monoclinic Cr2TaMoC4 (P2/m)
functional: PBEsol
bulk modulus K: 309 GPa

Mn3Fe2Co2 (Cm)
functional: PET-OMat-S (machine-learned potential)
bulk modulus K: 162 GPa